Simulation summary

InGaZnO₄ (amorphous, quench rate = 3 K/ps), O atom (of a hydroxyl; neighbours Ga at 1.98 Å (which has 5 O), Ga at 2.04 Å (5 O), Zn at 2.40 Å (5 O); H at 0.963 Å; 0.96 Å from the defect) at interstitial H (charge -1; as a hydroxyl; nearest metals Ga at 2.6 Å, Ga at 2.6 Å, Zn at 3.1 Å, Zn at 3.1 Å and Zn at 3.2 Å) | HSE06 on r²SCAN geometries (remark: such values missed their lab check; a learned potential made the glass; metals trap two of the electrons, and in HSE06 such forms are almost never as stable as charge +1; includes a lasting rearrangement of the glass) | quadrupole coupling C_Q of ¹⁷O: -7.66 MHz | field-gradient asymmetry η: 0.52